Calculated properties

## ZnAl (space group #166), neutral Al-on-Zn antisite, 50-site supercell, μ_Zn at the Zn-rich limit
PET-OMAD-S (machine-learned potential) results
formation enthalpy: 0.0 eV

## BiSbS3 (space group Cm), Cd substituting for Bi (3-fold site), 1 in 6
LDA results
remark: doubtful
total spin magnetic moment of the cell: 0.000 Bohr magnetons
highest spin moment of any atom: 0.000 Bohr magnetons